[transition-state theory on HSE06-D3(BJ)//r2SCAN+rVV10] a-Si3N4 with 4.3 F/nm² and 4.3 NH/nm², reaction N-H* + Ru(tmm)(CO)3 → N-Ru(CO)3(tmm·H)* (Ru(tmm)(CO)3 = tricarbonyl(trimethylenemethane)ruthenium), 1.16 nm² cell, gas at 10 Pa (remark: r2SCAN+rVV10 missed its lab check on sticking probabilities; its edge-sharing tetrahedra may be unusually reactive; one patch of a glass that a learned potential made; the product can fall back, so it assumes a further step that takes 1 s; the saddle may be that of another motion; the slab has a lower form): base-10 logarithm of the per-site net rate in s⁻¹ at 150 °C, assuming no competing reactions = -10.4, base-10 logarithm of the per-site net rate in s⁻¹ at 250 °C, assuming no competing reactions = -10.3, base-10 logarithm of the per-site net rate in s⁻¹ at 350 °C, assuming no competing reactions = -10.8, base-10 logarithm of the per-site net rate in s⁻¹ at 450 °C, assuming no competing reactions = -11.2
[transition-state theory on HSE06-D3(BJ)//r2SCAN+rVV10] amorphous Ta2O5 with 4.7 OH per nm², reaction Ru(tmm)(CO)3 → Ru(tmm)(CO)2* + CO (Ru(tmm)(CO)3 = tricarbonyl(trimethylenemethane)ruthenium) at a full inhibitor layer of ethanol (bound by EtOH + OH* → C2H5O* + H2O; 4.7 per nm²), less one molecule per cell,, 1.27 nm² cell, gas at 10 Pa (remark: not checked against measurements; a higher saddle may lie on the way; from a constrained structure, not a true saddle; one patch of a glass that a learned potential made; the constraint may raise the top; the slab has a lower form; with estimated vibrations): base-10 logarithm of the per-site net rate in s⁻¹ at 150 °C, assuming no competing reactions = -36.4, base-10 logarithm of the per-site net rate in s⁻¹ at 250 °C, assuming no competing reactions = -29.6, base-10 logarithm of the per-site net rate in s⁻¹ at 350 °C, assuming no competing reactions = -25.0
[transition-state theory on r2SCAN+rVV10] Ru(0001) (clean surface), reaction AlH3(NMe3) → AlH2(NMe3)* + H* (AlH3(NMe3) = trihydrido(trimethylamine)aluminium) at a full inhibitor layer of aniline (bound by aniline → C6H6N* + ½ H2; 1.9 per nm²), 1.57 nm² cell, gas at 10 Pa (remark: not checked against measurements; assumes that the H is carried off; no path to this product was searched; with estimated vibrations): base-10 logarithm of the per-site net rate in s⁻¹ at 150 °C, assuming no competing reactions = 4.4, base-10 logarithm of the per-site net rate in s⁻¹ at 250 °C, assuming no competing reactions = 4.4, base-10 logarithm of the per-site net rate in s⁻¹ at 350 °C, assuming no competing reactions = 4.3
[transition-state theory on r2SCAN+rVV10] clean TiN (100) facet, reaction RuCp2 → C10H9Ru* + H* (by C-H scission, with the H going to the surface's N; RuCp2 = bis(cyclopentadienyl)ruthenium) at a full inhibitor layer of butanal (bound by butanal → C4H7O* + ½ H2; 5.6 per nm²), 1.78 nm² cell, gas at 10 Pa (remark: not checked against measurements; a spectator ligand has slipped on or left its metal; an unconfirmed saddle; the inhibitors move aside, over an unknown barrier; the product can fall back, so it assumes a further step that takes 1 s; with estimated vibrations): base-10 logarithm of the per-site net rate in s⁻¹ at 150 °C, assuming no competing reactions = -47.0, base-10 logarithm of the per-site net rate in s⁻¹ at 250 °C, assuming no competing reactions = -40.4, base-10 logarithm of the per-site net rate in s⁻¹ at 350 °C, assuming no competing reactions = -35.8
[transition-state theory on optB88-vdW//r2SCAN+rVV10] W(110) (clean surface), reaction Hf(NMe2)4 → C8H23HfN4* + H* (by C-H scission; Hf(NMe2)4 = tetrakis(dimethylamido)hafnium) at a full inhibitor layer of trimethoxy(phenyl)silane (bound by SiPh(OMe)3 → SiC9H13O3* + ½ H2; 1.3 per nm²), 1.48 nm² cell, gas at 10 Pa (remark: not checked against measurements; assumes that the H is carried off; other bonds change too; with estimated vibrations): base-10 logarithm of the per-site net rate in s⁻¹ at 150 °C, assuming no competing reactions = -2.1, base-10 logarithm of the per-site net rate in s⁻¹ at 250 °C, assuming no competing reactions = -3.0, base-10 logarithm of the per-site net rate in s⁻¹ at 350 °C, assuming no competing reactions = -3.5
[transition-state theory on rev-vdW-DF2//r2SCAN+rVV10] a-SiO2 (4.1 OH/nm²), reaction O-H* + Hf(NMe2)4 → O-Hf(NMe2)3* + HNMe2 (Hf(NMe2)4 = tetrakis(dimethylamido)hafnium) at a full inhibitor layer of 1,2,4-triazole (bound by triazole + OH* → C2H2N3* + H2O; 3.4 per nm²), 1.45 nm² cell, gas at 10 Pa (remark: not checked against measurements; a higher saddle may lie on the way; an unconfirmed saddle; one patch of a glass that a learned potential made; other bonds change too; the slab has a lower form; with estimated vibrations): base-10 logarithm of the per-site net rate in s⁻¹ at 150 °C, assuming no competing reactions = -7.9, base-10 logarithm of the per-site net rate in s⁻¹ at 250 °C, assuming no competing reactions = -7.3, base-10 logarithm of the per-site net rate in s⁻¹ at 350 °C, assuming no competing reactions = -6.9
[transition-state theory on HSE06-D3(BJ)//r2SCAN+rVV10] a-TiO2 (4.1 OH/nm²), reaction [C5H5N]H* + Ru(EtCp)2 → [C5H5N]Ru(EtCp)* + EtCpH (Ru(EtCp)2 = bis(ethylcyclopentadienyl)ruthenium) at a full inhibitor layer of pyridine (bound by pyridine + H* → C5H6N*; 1.4 per nm²), less one molecule per cell,, 1.46 nm² cell, gas at 10 Pa (remark: not checked against measurements; one patch of a glass that a learned potential made; with estimated vibrations): base-10 logarithm of the per-site net rate in s⁻¹ at 150 °C, assuming no competing reactions = -15.4, base-10 logarithm of the per-site net rate in s⁻¹ at 250 °C, assuming no competing reactions = -12.7, base-10 logarithm of the per-site net rate in s⁻¹ at 350 °C, assuming no competing reactions = -10.9
[transition-state theory on HSE06-D3(BJ)//r2SCAN+rVV10] a-Al2O3 (7.2 OH/nm²), reaction O-H* + Mo(PhEt)2 → O-Mo(PhEt)(PhEt·H)* (Mo(PhEt)2 = bis(ethylbenzene)molybdenum) at a full inhibitor layer of acetylacetone (enol) (bound by Hacac + OH* → C5H7O2* + H2O; 3.6 per nm²), 1.11 nm² cell, gas at 10 Pa (remark: not checked against measurements; a higher saddle may lie on the way; crowded by its periodic images; one patch of a glass that a learned potential made; the product can fall back, so it assumes a further step that takes 1 s; the slab has a lower form; with estimated vibrations): base-10 logarithm of the per-site net rate in s⁻¹ at 150 °C, assuming no competing reactions = -53.3, base-10 logarithm of the per-site net rate in s⁻¹ at 250 °C, assuming no competing reactions = -45.4, base-10 logarithm of the per-site net rate in s⁻¹ at 350 °C, assuming no competing reactions = -40.7